Computed values

When In4SbAs3 (P-43m) is calculated with r²SCAN+rVV10, the total magnetic moment per atom is 0.0 μB/atom.

We ran r²SCAN+U on MgGe2VO6 (R-3) and found that its total magnetic moment per atom is 0.0 μB/atom.

When NiPtS2 (P4/mbm) is calculated with r²SCAN+rVV10, the total magnetic moment per atom is 0.0 μB/atom.

We ran r²SCAN+D4 on rhombohedral Sb (R-3m) and found that its total magnetic moment per atom is 0.0 μB/atom.

We ran r²SCAN+U on Fe2GaVO6 (R3) and found that its total magnetic moment per atom is 0.8 μB/atom.

When Zr2MoO7 (P21/c) is calculated with r²SCAN+rVV10, the total magnetic moment per atom is 0.0 μB/atom.

When Cr2Co4P3 (Pnma) is calculated with r2SCAN meta-GGA, the total magnetic moment per atom is 0.0 μB/atom.

We ran r²SCAN+rVV10 on Cu2CoSe3 (I4/mmm) and found that its total magnetic moment per atom is 0.3 μB/atom.